First-principles data

## tetragonal CdNa$_{2}$SiSe$_{4}$ (I-42m), (100) face, 11.2 Å thick layer
GGA-PBEsol results
conduction band minimum below the vacuum level: 3.77 eV

## rhombohedral Ti$_{5}$Si (R32), (10-10) face, 7.2 Å thick layer
DFT-LDA results
workfunction: 3.41 eV

## tetragonal Co$_{2}$CaAs$_{2}$ (P4/nmm)
DFT-LDA results
calculated electronic band gap: 0.00 eV

## Sr3RhN3 (P63/m), neutral Rh vacancy, 28-atom cell
GGA-PBEsol results
density of states N(E) averaged over approximately E$_{F}$ ± 0.4 eV: 0.754 states/eV per atom

## rhombohedral SnPd$_{5}$ (R32), neutral H at an interstitial site, tin-rich, 24 atoms/cell
PET-MAD-S 1.6 (machine-learned potential) results
E$_{f}$: 0.01 eV

## rhombohedral Pb$_{5}$S$_{3}$Te$_{2}$ (R-3m), (010) face, 4.3 Å thick layer
MACE-MPA-0 (machine-learned potential) results
surface energy per unit area: 0.14 J/m^2

## monoclinic TiVLiSe$_{4}$ (Cm), (010) face, 3.5 Å thick layer
r²SCAN results
magnetic moment per atom: 0.29 Bohr magnetons per atom

## tetragonal ZnCa$_{4}$Ba (P4/mmm)
r²SCAN results
cell parameter a: 3.838 Å
c-axis length: 16.11 Å

## trigonal RhNaRb$_{2}$Cl$_{6}$ (P-3m1), (10-10) face, 12.0 Å thick layer
HSE results
average nearest-neighbor distance ⟨d$_{NN}$⟩: 2.587 Å
vertical distance between the film's topmost and bottommost nuclei: 10.07 Å
closest atom–atom distance: 2.352 Å

## MgSe2 (R-3m)
GGA-PBEsol results
density of states N(E) averaged over approximately E$_{F}$ ± 0.4 eV: 0.158 states/eV per atom

## monoclinic Sc$_{4}$GeAsTe$_{2}$ (P2/m), neutral Ge vacancy, 32-atom supercell, referenced to the pure elements
r²SCAN results
E$_{f}$: 3.12 eV

## Al4Sb3P (P-43m), neutral Al vacancy, 32-atom cell
TM results
remark: doubtful: the moment doesn't fit the electron count, so bands are partly filled on this k-mesh
net spin magnetization integrated over the cell: 0.630 Bohr magnetons
largest local magnetic moment (spin contribution): 0.059 Bohr magnetons

## monoclinic SnVS$_{2}$Se$_{2}$ (Pm), 2D sheet, layer count 2
rev-vdW-DF2 results
remark: doubtful
electron spin polarization in an energy window around E$_{F}$: 44.65 %

## Ti3Ru (Fm-3m), Ta substituting for Ti (next to 4 Ru and 4 Ti), 1 in 24
PET-OMat-S (machine-learned potential) results
ΔE$_{sub}$: 0.10 eV

## rhombohedral NiMgO$_{3}$ (R-3), neutral H at an interstitial site, 40-atom simulation cell
r2SCAN+rVV10 results
calculated largest energy gap near the Fermi level: 1.024 eV
calculated energy separation between the highest filled and lowest empty states: 1.024 eV

## cubic ReSeTe (F-43m), (001) face, 15.3 Å thick layer
GGA-PBEsol results
workfunction: 4.66 eV

## full-Heusler PbPd$_{2}$Sc, (110) face, 4.7 Å thick layer
HSE results
workfunction: 3.83 eV

## tetragonal Ga$_{2}$Ni$_{2}$Ba (I4/mmm), (100) face, 6.2 Å thick layer
r2SCAN+rVV10 results
surface energy per unit area: 1.08 J/m^2

## tetragonal Ni$_{2}$PtFe$_{9}$ (P4/mmm)
optB88-vdW results
density of states N(E) averaged over approximately E$_{F}$ ± 0.4 eV: 1.107 states/eV per atom
electron spin polarization in an energy window around E$_{F}$: -42.44 %
largest local magnetic moment (spin contribution): 2.630 Bohr magnetons

## LaZnF5 (C2/c), neutral Zn interstitial, 28-atom cell, from the pure elements
SevenNet-0 (machine-learned potential) results
E$_{f}$: 2.18 eV

## Sb4SSeTe4, neutral Te vacancy (site 1 of 4) in a sheet, 20-atom cell, from the pure elements
PET-OMat-S (machine-learned potential) results
E$_{f}$: 1.47 eV

## hexagonal AuCaAs (P-6m2), (11-20) face, 6.5 Å thick layer
HSE12s results
calculated electronic band gap: 0.00 eV

## orthorhombic SrI$_{2}$ (Pbca)
GGA-PBEsol results
E$_{f}$: -1.91 eV/atom
experimental value: formation enthalpy -1.928 eV/atom (298 K)

## tetragonal Ga$_{2}$Cu$_{5}$In (I4/mmm)
r²SCAN results
mean atomic volume: 13.5 Å^3/atom

## AlB2-type TiB$_{2}$, Sr substituting for Ti, 1/8 substitution
HSE results
ΔE$_{sub}$: 7.66 eV

## tetragonal SnCa$_{4}$P (P4/mmm), neutral Sn vacancy, 24-atom supercell, referenced to the pure elements
PET-OMAD-S (machine-learned potential) results
E$_{f}$: 2.81 eV

## tetragonal TaSrNO$_{2}$ (P4mm), neutral Ta vacancy, 30-atom simulation cell
GGA-PBEsol results
remark: doubtful
net spin magnetization integrated over the cell: 5 Bohr magnetons
largest local magnetic moment (spin contribution): 2.203 Bohr magnetons

## cubic InZnRhZr (F-43m), neutral antisite Zn on the In sublattice, 32-atom supercell, referenced to the pure elements
DFT-LDA results
E$_{f}$: 0.37 eV

## orthorhombic AlB$_{2}$P$_{3}$ (Pmm2), Ge substituting for Al, 1/8 substitution
PET-MAD-S 1.6 (machine-learned potential) results
ΔE$_{sub}$: 0.44 eV

## tetragonal PtNi$_{3}$Si$_{4}$Ge$_{4}$ (I4/mmm)
r2SCAN+rVV10 results
calculated electronic band gap: 0.00 eV

## Ni3Ti-type Pd$_{3}$Ti
r2SCAN+rVV10 results
density of states N(E) averaged over approximately E$_{F}$ ± 0.4 eV: 0.437 states/eV per atom

## tetragonal Fe$_{4}$ZrHf$_{3}$ (P4/mmm), Co substituting for Fe (next to 4 Hf and 4 Zr), 1/16 substitution
GGA-PBEsol results
ΔE$_{sub}$: -0.05 eV